We ran r²SCAN on Co2Pt9 (P-3m1) and found that its E<sub>form</sub> is -0.05 eV/atom.
When Cu2BeSiTe4 (I-4) is calculated with HSE, the E<sub>form</sub> is -0.29 eV/atom.
We ran r²SCAN on Mn<sub>15</sub>ReN<sub>16</sub> (Im-3m, No. 229) and found that its E<sub>form</sub> is -0.51 eV/atom.
We ran r²SCAN on Sm<sub>6</sub>Ge<sub>2</sub>RuS<sub>14</sub> (P3, No. 143) and found that its E<sub>form</sub> is -1.75 eV/atom.
When K<sub>3</sub>Ir<sub>9</sub>In<sub>3</sub>Sn<sub>8</sub> (P-6m2, No. 187) is calculated with r2SCAN+rVV10, the E<sub>form</sub> is -0.19 eV/atom.
When MoAs<sub>2</sub>Te<sub>2</sub> (P3, No. 143) is calculated with optB86b-vdW, the E<sub>form</sub> is -0.12 eV/atom.
We ran r2SCAN+rVV10 on ordered In<sub>0.5</sub>Ga<sub>0.5</sub>Te (C2/c, No. 15) and found that its E<sub>form</sub> is -0.41 eV/atom.
We ran r2SCAN+rVV10 on GeNbSe (C2/m, No. 12) and found that its E<sub>form</sub> is -0.43 eV/atom.
We ran r2SCAN+rVV10 on Hg5Cd12SnSe6S12 (Cm) and found that its E<sub>form</sub> is -0.57 eV/atom.
When TlNb<sub>3</sub>O<sub>8</sub> (Pmmn, No. 59) is calculated with r²SCAN, the E<sub>form</sub> is -2.66 eV/atom.
We ran r²SCAN on YV31C32 (Pm-3m) and found that its E<sub>form</sub> is -0.49 eV/atom.
We ran r²SCAN on FePtP6 (Pn-3) and found that its E<sub>form</sub> is -0.52 eV/atom.
When Mg15ZrTi16O48 (R3) is calculated with r²SCAN, the E<sub>form</sub> is -3.22 eV/atom.
When Nb<sub>2</sub>SnB<sub>3</sub> (Cmmm, No. 65) is calculated with r²SCAN, the E<sub>form</sub> is -0.60 eV/atom.
We ran r²SCAN on Sc<sub>6</sub>TeO<sub>12</sub> (R-3, No. 148) and found that its E<sub>form</sub> is -3.33 eV/atom.
When Zr<sub>5</sub>CuHg<sub>4</sub> (P4/m, No. 83) (spin-unpolarized) is calculated with r²SCAN, the E<sub>form</sub> is -0.18 eV/atom.